The 193Ir Mössbauer parameters of Sc4FeIr3 in No. 139 was studied in r²SCAN, where its ⟨δ⟩ relative to Ir metal equals 1.44 mm/s.
Within r²SCAN, the 193Ir Mössbauer parameters of Y2Ir3ZnGa4 in No. 115 is found to have a ⟨δ⟩ relative to Ir metal of 0.81 mm/s.